OH-terminated amorphous SiO2 (4.1 OH nm⁻²), band of the C-H stretch of CH2 bonded to C and N (the higher in wavenumber of 2 such; one mode per cell) at the reacting site before the step O-H* + O-Hf(NEtMe)3* → (O)2Hf(NEtMe)2* + HNEtMe (earlier: Hf(NEtMe)4 binds at O-H and loses NEtMe as HNEtMe), 1.5 nm² per periodic cell by rev-vdW-DF2 (remark: one small patch, and a learned potential made the glass) => average interatomic distance in the bonds that stretch 1.108 Å
otherwise hydrogen-covered silicon (110) face, band of the symmetric Si-H stretch of SiH2 bonded to Cl and Ge (one mode per cell) at the reacting site after the step SiH2Cl2(g) → SiH2Cl* + Cl* (at two bonded surface atoms (bare Ge and bare Ge)), 1.3 nm² per periodic cell by r2SCAN+rVV10 (remark: the product may have lower forms) => average interatomic distance in the bonds that stretch 1.481 Å, k∥ (Cartesian, interatomic, along the bond) 17.1 eV/Å²
β-Si3N4(0001) with 6.0 NH2/nm² and 6.0 NH/nm², band of the Si-N stretch of NH2 bonded to Si (mixed with the motion of the slab's own bonds; bend of NH bonded to two Si; one mode per cell) at the reacting site after the step N-HfCl3* + NH3 → N-HfCl2(NH2)* + HCl (earlier: HfCl4 binds at N-H and loses Cl as HCl), 1.5 nm² per periodic cell by r2SCAN+rVV10 (remark: the product may have lower forms) => average interatomic distance in the bonds that stretch 1.738 Å, k∥ (Cartesian, interatomic, along the bond) 18.5 eV/Å², share of the assigned vibration in the band 32 %
hydroxylated α-Al2O3(0001) surface with 15.3 bridging OH groups per nm², band of the O-H stretch of hydrogen-bonded OH bonded to two Al and Mo (the higher in wavenumber of 2 such; one mode per cell) at the reacting site after the step O-H* + MoOCl4 → O-MoOCl3* + HCl, 1.4 nm² per periodic cell by PBEsol (remark: the product may have lower forms) => average interatomic distance in the bonds that stretch 0.990 Å